Calculated properties

crystal; space group; case; method; remark; result
SiO2(101) surface (α-cristobalite) bearing 4.9 OH/nm² as single silanols; -; "reaction O-SiH(NMe2)2* + NH3 → O-SiH(NH2)(NMe2)* + HNMe2 (co-reactant's ligand exchange; following O-H* + SiH(NMe2)3 → O-SiH(NMe2)2* + HNMe2; the grafted Si is bonded to one O of the surface), A = 1.63 nm² per surface cell"; ωB97M-V//r²SCAN+rVV10; "r2SCAN+rVV10 missed its lab check on barriers; a higher saddle may lie on the way; the saddle covers only a later part of the step; the saddle covers only part of the step; the saddle may be that of another motion"; E_a,rev (largest minimum-to-saddle rise) 0.56 eV
alpha-Al2O3; R-3c; F on O's site, net spin 1 μB at charge 0 and 0 μB at charge -1; DFT (r2SCAN); "one charge is never the lowest (negative U); it has rearranged away from the named sites; one vibration describes it poorly; from an extrapolated curve; such barriers missed their lab check, and real ones can be far lower"; "classical e⁻ capture barrier (CCD curve crossing, q_initial = 0) 0.39 eV; nonradiative electron capture barrier in the Marcus approximation, charge state 0 before capture 0.24 eV; Marcus activation energy for hole capture by the defect in charge state -1 1.60 eV"
clean (110) facet of RuO2; -; ordered monolayer of the amine C6H7N (R-NH2 → RNH2*, R = phenyl), areal density 3.4 nm⁻², 2-molecule supercell; rev-vdW-DF2; "not checked against measurements; r2SCAN+rVV10's magnetism here may be an artefact; without spin, though the layer may be magnetic"; "energy of reaction per attached molecule starting from the unfunctionalised substrate and the gas (negative if downhill) -2.06 eV; SAM formation energy per area vs the unfunctionalized surface and gas-phase precursor (favorable when negative) -7.0 eV/nm²"
amorphous InGaZnO4 of low density (5.53 g/cm³); -; "In atom (neighbours O at 2.09, 2.10, 2.23 and 2.31 Å; nearest metal In at 3.10 Å; 1.72 Å from the defect) with the most spin in its sphere at an O vacancy holding one H (charge 0; as H on metal; the missing O was bonded to 2 In and 1 Ga; nearest metals In at 1.7 Å, In at 2.1 Å, Ga at 2.9 Å, Zn at 3.0 Å and Ga at 3.1 Å)"; LAK on r²SCAN geometries; "not checked against measurements; a learned potential made the glass; it may ionize in a larger cell; the isotropic part lacks core polarization; this form is never the stable one in HSE06"; "¹¹⁵In hyperfine tensor average (A_xx + A_yy + A_zz)/3 4535 MHz; weakest principal hyperfine coupling to the indium-115 nucleus 4431 MHz; ¹¹⁵In hyperfine coupling tensor principal component (intermediate in magnitude) 4436 MHz; principal value of A(¹¹⁵In) with the largest magnitude 4738 MHz"
bare β-Ga2O3(010); -; "O atom (bonded to H and C, and to Ga of the surface; donating an H bond to O) of intact adsorbed MeOH, coverage 0.73 per nm²"; HSE06 ΔSCF on r²SCAN+rVV10 geometries; "its lab check passed, but had no case like this; the surface is metastable, as it has a lower form"; "binding energy E_b of the oxygen 1s level with respect to the vacuum level of the surface without adsorbates (calibrated to one measured line) 539.01 eV; O 1s relative binding energy (substrate line set to zero) 2.72 eV"
AlCl3F(a) → AlCl2F(a) + Cl(a) on RuAl(110)-Al/Ru; -; -; RPBE//rev-vdW-DF2; -; E_TS − E_IS, with the adsorbed reactant as initial state 0.38 eV
reaction AlCpCl2* → AlCl2* + (Cp)* on Al/Cu-terminated η2-CuAl(001) (axes b < c < a); -; -; RPBE//rev-vdW-DF2; -; "E_TS − E_IS, with the adsorbed reactant as initial state 0.82 eV; E_TS relative to the gas-phase reactant -0.16 eV"
Ru; P63/mmc; pair of substitutional silicon (replacing ruthenium) and interstitial hydrogen atoms, cell with 96 lattice sites, defect–defect distance 4.46 Å, 1 bridging host atom, H 6-fold coordinated to Ru; DFT (r2SCAN); -; minimum H-Ru distance 1.92 Å
the gas-phase protolysis Pt(CH3)2(CO)2 + N2H4 → Pt(NH2NH)(CH3)(CO)2 + CH4; -; -; PW6B95-D3(BJ)//ωB97X-D3(BJ); the same calculation in ωB97M-V missed its lab check on activation energies; activation enthalpy at 298 K relative to the separated reactants on the singlet surface 175.4 kJ/mol
amorphous In-Zn oxide (In:Zn = 2:1); -; "In atom (bonded to 6 O; 3.32 Å from the defect) at an O vacancy holding one H (charge -1; as H on metal; the missing O was bonded to 3 In; nearest metals In at 1.7 Å, In at 1.9 Å, In at 2.2 Å, In at 3.3 Å and In at 3.7 Å)"; HSE06 on r²SCAN geometries; "such values missed their lab check, which had only other elements; a learned potential made the glass; it may ionize in a larger cell; metals trap two of the electrons, and in HSE06 such forms are almost never as stable as charge +1"; ¹¹⁵In quadrupolar coupling constant C_Q 198 MHz
ferroelectric orthorhombic HfO2; -; Ta replacing Hf paired with Sr replacing Hf, charge -2, spin 1/2, about C1 symmetry, nucleus: Hf with 7 O at 2.04 to 2.26 Å, 3.46 Å from the atom with the most spin; r²SCAN on HSE06 geometries; the electron may be partly the host's own; spin density integrated over the atom's Voronoi cell 0.007 electrons
gaseous NiO(OH); -; name: hydroxooxonickel; G0W0@ωB97X-D3(BJ)//ωB97X-D3(BJ); not checked against measurements; "electron binding energy of occupied level 1, numbered downward from the highest with degenerate levels taken together 11.1 eV; electron binding energy of occupied level 2, numbered downward from the highest with degenerate levels taken together 11.1 eV; electron binding energy of occupied level 3, numbered downward from the highest with degenerate levels taken together 11.4 eV; electron binding energy of occupied level 4, numbered downward from the highest with degenerate levels taken together 11.5 eV; electron binding energy of occupied level 5, numbered downward from the highest with degenerate levels taken together 11.6 eV; electron binding energy of occupied level 6, numbered downward from the highest with degenerate levels taken together 11.6 eV"
cluster of 6 Nb atoms on the bare MgO(100) surface; -; no reaction with the surface; rev-vdW-DF2; "the same calculation in r2SCAN+rVV10 missed its lab check; the program warned about an electronic state"; flat-lying to heaped or upright conversion energy -1.27 eV
TaN; P-6m2; WC-type structure, in tension along [2-1-13], other stresses relaxed; DFT (r2SCAN); -; "lowest phonon frequency at 10% tensile strain (small-supercell wavevectors, translational modes excluded, negative if imaginary) 3.47 THz; lowest phonon frequency at 12.5% tensile strain (small-supercell wavevectors, translational modes excluded, negative if imaginary) 2.70 THz"
non-crystalline ZrSiO4; -; reaction Si-O + NH3 → Si-NH2 + H-O of one molecule with one Si-O bond, lowest among the bonds of this kind examined; PBE0-D3(BJ) on r²SCAN+rVV10 geometries; "barely checked against measurements; a learned potential made the glass; probably about 0.2 eV too low, to judge by coupled cluster on molecules; the search is unsure in glasses with a metal; a higher saddle may lie on the way"; transition-state energy relative to the gas-phase molecule and pristine glass 0.01 eV
SiC; P63mc; Si knock-on, PKA in 4H (one of the polytype's inequivalent sites, bonds to 4 C), 192-atom supercell at 0 K, launched ~3° from [11-20], 37° from a nearest-neighbour bond, impact parameter 0.2 Å to the Si atom 3.1 Å in front, E_PKA = 56.3 eV, one trajectory; HSE06 on r²SCAN geometries; not checked against measurements; stored energy E_stored of the displacement damage after structural relaxation 11.81 eV
SF6 adsorbed on bare Pd(111); -; coverage 0.95 per nm², intact; rev-vdW-DF2; the same calculation in r2SCAN+rVV10 missed its lab check; adsorption energy (negative if bound) -0.21 eV
ordered Mg0.25Zn0.75Se; P-43m; Rh replacing Mg, atomically ordered alloy; DD-RSH-CAM; a charge may not be stable; upper limit of the stable charge-state range 2 e
Ru2Al3; I4/mmm; free-standing 2.86 nm thick (001) film, 20 atomic layers, both faces Al-terminated and cut 1.26 Å above the next Ru layer, 300 K, current along [010]; PBEsol + non-self-consistent spin-orbit coupling on rescaled r²SCAN geometries; not checked against measurements; "conductance per unit width in the ballistic limit (Fermi energy shifted by -0.2 eV) 21.7 G₀/nm; conductance per unit width in the ballistic limit (Fermi energy shifted by -0.1 eV) 19.5 G₀/nm; conductance per unit width in the ballistic limit (Fermi energy shifted by +0.1 eV) 16.9 G₀/nm; conductance per unit width in the ballistic limit (Fermi energy shifted by +0.2 eV) 15.9 G₀/nm"
the reaction Mo(acac)* + H* → Mo* + Hacac* on Mo(111); -; Hacac: acetylacetone (enol), acac: acetylacetonate; optB88-vdW//rev-vdW-DF2; "the same calculation in rev-vdW-DF2 missed its lab check; the saddle is only one stage's, and another may be higher; DFT didn't follow the whole path"; activation barrier from reactants adsorbed at infinite separation 2.20 eV
vacant O site near the interface of SiO2 on both polar faces of Al0.25Ga0.75N; -; 1.0 Å into a-SiO2 from interface 1, where SiO2 meets the metal-polar (0001) face of Al0.25Ga0.75N; hybrid DFT (HSE06); "one site in one model; shallow levels aren't counted; includes a wider rearrangement of the stack"; "stable defect charge at E_F − E_V = 0, with E_V that of Al0.25Ga0.75N 2 e; stable charge state at the CBM of Al0.25Ga0.75N 0.00 e"
TiTaN2; I41/amd; H_i migration; PBEsol on rescaled r²SCAN geometries; "not checked against measurements; the real crystal is probably full of vacancies, unlike this ideal one; by separate channels that join only at a higher energy"; "energy barrier to diffusion parallel to the (001) plane uncorrected for zero-point vibrations 0.65 eV; diffusion barrier in the (001) plane with r2SCAN zero-point correction 0.54 eV"
zinc blende Al0.67Sc0.33N with Zn on 2.08% of the cation sites and Ti on 2.08% of the cation sites; -; stress-free, one quasi-random Al30Sc16TiZnN48 cell; HSE06 on r²SCAN+rVV10 geometries; not checked against measurements; "valence-band maximum relative to that of the wurtzite phase, aligned at the anions 0.02 eV; CBM offset from the wurtzite phase with alignment at the anions -0.51 eV"
prereaction complex for gas-phase formation of YCl2I and HCl from YCl3 and HI by protonolysis; -; spin-zero state; r²SCAN-D4//ωB97X-D3(BJ); not checked against measurements; H − H(separated reactants) at 298 K -52.6 kJ/mol